DFT results

Formula	Space group	Case	Functional	Remark	Result
In2Al3As2Sb3	R3m	-	GW (G0W0 from r2SCAN)	doubtful: the result may have an error that comes from the set-up or the analysis	calculated minimum direct band gap 1.045 eV
ScTa5	Cmmm	-	vdW-DF	-	cell volume per atom 19.4 Å3/atom
PbGeSnSSe2	Amm2	-	HSE06	doubtful: it includes the strain energy of another functional's geometry	mixing energy relative to Pb2SnSSe2 and Ge2SnSSe2 in the I4mm structure 18.62 meV/atom
YZr2Au	P4mm	-	r²SCAN	-	cell volume per atom 23.7 Å3/atom
KCuO	I4/mmm	(001) plane strained biaxially by -3%	r²SCAN	without LO-TO splitting	highest Γ-point phonon frequency 637 cm-1
KNaCa2Br6	R3	-	r²SCAN	-	frequency of the lowest Γ-point optical mode (negative values denote imaginary frequencies) 45.43 cm-1
Ti3MoNi2	P4/mmm	-	LDA	-	electronic DOS in a window of about ±0.4 eV centered on the Fermi energy 1.102 states/eV per atom
HfSc2B6	P6/mmm	-	r²SCAN	-	calculated band gap 0.00 eV
ZrSe2Br2	C2/m	(001) plane strained biaxially by -2.4%	MACE-MPA-0+D3(BJ) (machine-learned potential)	-	frequency of the lowest Γ-point optical mode (negative values denote imaginary frequencies) 59.02 cm-1
ScAu2Sn	I4/mmm	-	AM05	-	cell volume per atom 19.1 Å3/atom
BaSiP2O8	C2/m	-3% axial strain along [010] at fixed cross-section	PBEsol	without LO-TO splitting	highest Γ-point phonon frequency 1206 cm-1
CaFeF6	R-3	-	PBEsol	doubtful: the average over energy may be far from the value at the Fermi level itself, and can even change the other way	electronic DOS in a window of about ±0.2 eV centered on the Fermi energy 0.632 states/eV per atom
Bi2O2Te	I4/mmm	(110) plane strained biaxially by -1.6%	MACE-MPA-0 (machine-learned potential)	-	frequency of the lowest Γ-point optical mode (negative values denote imaginary frequencies) 38.72 cm-1
MgGa2Te3Se	P1	-	r²SCAN	-	isotropic aggregate VP 3.377 km/s; aggregate shear-wave velocity VS 1.914 km/s; ΘD (elastic) 202.0 K
Sn3Si6C	Imm2	-	rev-vdW-DF2	-	cell volume per atom 22.3 Å3/atom
CaCuAs	P6_3/mmc	-	HSE06	-	cell volume per atom 20.1 Å3/atom